{"formula": "Cu3VTe3Se", "sg": "R3m", "xc": "r2SCAN meta-GGA", "shear modulus [GPa]": 22, "Young's modulus [GPa]": 54}
{"formula": "rhombohedral WMg₃O₆", "sg": "R3, #146", "xc": "HSE06 hybrid DFT", "computed least direct gap [eV]": 5.11, "density [g/cm³]": 5.58, "energy above competing phases [meV/atom]": 18}
{"formula": "cubic perovskite MoBaO₃(110) surface", "sg": "Pm3̄m, #221", "xc": "r2SCAN meta-GGA", "surface energy [J/m²]": 1.4}
{"formula": "orthorhombic AlCd₂Ca", "sg": "Cmcm, #63", "xc": "r2SCAN meta-GGA", "volume [Å³ per atom]": 23}
{"formula": "triclinic Na₄SiO₄", "sg": "P1̄, #2", "xc": "HSE06 hybrid DFT", "computed band gap [eV]": 5.0}
{"formula": "CaB2C6", "sg": "Fmm2", "xc": "r2SCAN meta-GGA", "bulk modulus [GPa]": 139}
{"formula": "orthorhombic Pd₅Mn₃", "sg": "Cmmm, #65", "xc": "revTPSS", "largest atomic moment [μB]": 3.85, "magnetisation [T]": 0.41, "size of the spin polarisation at Fermi level [%]": 18, "lead of parallel spins over the best other order [meV per magnetic atom]": -147, "lab value": "ordered moment = 3.4 μB (orthorhombic, powder, for Mn, other of two inequivalent Mn sites, neutron diffraction)"}
{"formula": "orthorhombic Al₃Ni₂La", "sg": "Cmcm, #63", "xc": "r2SCAN meta-GGA", "formation energy [eV per atom]": -0.7}
{"formula": "orthorhombic HfTe₅", "sg": "Cmcm, #63", "xc": "optB86b-vdW", "density [g/cm³]": 6.80, "energy above competing phases [meV/atom]": -5, "states at Fermi level [per eV per atom]": 0.08, "lab value": "density = 6.858 g/cm³ (X-ray lattice constants)"}
{"formula": "triclinic HfNa₂Si₂O₇", "sg": "P1̄, #2", "xc": "r2SCAN meta-GGA", "density [g/cm³]": 4.39, "energy above competing phases [meV/atom]": -11, "cohesive energy [eV/atom]": 6.17}
{"formula": "hexagonal Mo₃Zn₂O₈", "sg": "P6₃mc, #186", "xc": "r²SCAN+U", "magnetic moment [μB per atom]": 0.0}
{"formula": "hexagonal Al₃Ta₂Hf₂(0001) surface", "sg": "P6/mmm, #191", "xc": "r2SCAN meta-GGA", "surface energy [J/m²]": 2.3}
{"formula": "MgZrF6", "sg": "Fm-3m", "xc": "r2SCAN meta-GGA", "density [g/cm³]": 3.00, "energy above competing phases [meV/atom]": -2, "cohesive energy [eV/atom]": 5.55}
{"formula": "orthorhombic Th₂S₃", "sg": "Pnma, #62", "xc": "r2SCAN meta-GGA", "bulk modulus [GPa]": 99}
{"formula": "tetragonal NiHfY", "sg": "P4/nmm, #129", "xc": "r2SCAN meta-GGA", "formation energy [eV per atom]": -0.3}
{"formula": "tetragonal CdPd₁₂Mn₃", "sg": "P4/mmm, #123", "xc": "r2SCAN meta-GGA", "remark": "the magnetic order is undecided", "magnetic moment [μB per atom]": 0.0}